Sr4Ca2PbSnO2 in No. 65
functional: r2SCAN with spin-orbit coupling
energy gap at the r²SCAN level with spin–orbit interaction: 0.00 eV

Zr3Co in No. 63, (001)-oriented surface, no spin
functional: DFT-PBEsol
surface energy per unit area: 1.92 J/m^2

WFeB in No. 62, (013)-oriented surface
functional: DFT-r2SCAN
surface energy per unit area: 3.40 J/m^2

GdCo in No. 194
functional: DFT-r2SCAN
rigidity modulus: 34 GPa
Young's modulus: 89 GPa

Mg2MnWN4 in No. 11
functional: DFT-r2SCAN
mass per unit volume: 7.48 g/cm3
cohesive energy: 5.06 eV/atom
DOS at the Fermi level: 0.135 per eV per atom

LiLa4MoTc2O12 in P-1
functional: DFT-HSE06
calculated direct band gap: 2.05 eV
mass per unit volume: 6.87 g/cm3
ΔE vs. competing phases: 13 meV per atom

V5Mn4C2 in No. 139
functional: DFT-PBEsol
rigidity modulus: 141 GPa
Young's modulus: 361 GPa

LiBe2BO4 in No. 31
functional: diffusion Monte Carlo on cohesion (with LDA's fixed nodes, against r2SCAN)
DMC correction to the cohesive energy: -0.07 eV/atom

CaAc2AgAs3 in No. 160, (01-15)-oriented surface
functional: r2SCAN+rVV10
surface energy per unit area: 0.73 J/m^2

TiMoSi2 in P21/m
functional: DFT-r2SCAN
volume per atom: 14.4 Å3/atom

Cu3NiO5 in No. 2
functional: DFT-HSE06
enthalpy of formation: -0.64 eV/atom

WP2Se7 in P21
functional: r2SCAN+rVV10
calculated bandgap energy: 1.27 eV